Computed values

r2SCAN+rVV10 run on rhombohedral BaUO4 (R-3m) finished: magnetic moment = 0.00 μB/atom
DFT (r2SCAN) run on orthorhombic Sr2PdAg (Amm2) finished: magnetic moment = 0.00 μB/atom
r2SCAN+rVV10 run on rhombohedral WSeBr (R3m) finished: magnetic moment = 0.00 μB/atom
HSE06+D3 run on orthorhombic SnGeO3 (P212121) finished: magnetic moment = 0.00 μB/atom